crystal; system; functional; remark; log10 of the reverse reaction rate per site in s⁻¹ at unit coverages and 300 °C
reaction Ru(cymene)(tmm)* + O* → Ru(cyclo[C(CH(CH3)2)CHCHC(CH2)CHCH])(tmm)* + OH* on Ru(0001); cymene: p-cymene, tmm: trimethylenemethane; harmonic transition-state theory on rev-vdW-DF2; "this method missed its lab check on barriers; an adsorbate's ring lies on the surface, and has nearly left its metal"; -21.8